First-principles data

With DFT-r2SCAN, we obtain for Y₃Mg₃RhIrCu (P6̄) a color coordinate L* of 81, an a* of -1, a CIE 1976 b* coordinate of 1 and a C*ab of 2.
Calculations on Mn₆Ge₂B (P6̄2m) with DFT-r2SCAN yield an atomic volume of 13 Å^3/atom.
With DFT-r2SCAN, we obtain for In₆Ga₂Sn (C2/m) a gallium electric field gradient (Vzz) of 2.66 ×10²¹ V/m², an asymmetry parameter of the electric field gradient at Ga of 0.61, a modulus of the gallium nuclear quadrupole coupling e²Qq/h of 11.0 MHz, a maximum gallium nuclear quadrupole resonance (NQR) frequency of 5.83 MHz, a tin electric field gradient (Vzz) of -5.11 ×10²¹ V/m² and an asymmetry parameter of the electric field gradient at Sn of 0.83.
With DFT-r2SCAN, we obtain for LiBa2TcN4 (P21/m) an enthalpy of formation of -0.9 eV per atom.